Calculated properties

Gd2 Pt17 in P-6m2, No. 187 by PBE -> magnetic moment 0.7 μB/atom
Ir1 S1 Si1 in P21/c, No. 14 by r²SCAN+rVV10 -> magnetic moment 0.0 μB/atom
tetradymite Bi2Te2S by r²SCAN+D4 -> magnetic moment 0.0 μB/atom
Br2 Fe3 O3 in Immm, No. 71 by r²SCAN+rVV10 -> magnetic moment 0.0 μB/atom
C2 Cr4 Pr3 Si6 in Cmmm, No. 65 by PBE (remark: 4f moments left out) -> magnetic moment 0.0 μB/atom
Li8 N5 Zr2 in Imm2, No. 44 by r²SCAN -> magnetic moment 0.0 μB/atom
C2 K2 Pt1 in P-3m1, No. 164 by PBE -> magnetic moment 0.0 μB/atom
Cu6 Ti3 W5 in P4/mmm, No. 123 by PBE -> magnetic moment 0.1 μB/atom
Mg2AlNbO6 in R3 by PBE -> magnetic moment 0.0 μB/atom
Cd1 O24 Sr3 Ta8 in P2, No. 3 by HSE06 -> magnetic moment 0.0 μB/atom
B1 Hf1 Re2 in Pnma, No. 62 by r²SCAN -> magnetic moment 0.0 μB/atom
Gd2 Mo1 Ru3 in P63/mmc, No. 194 by r²SCAN -> magnetic moment 2.3 μB/atom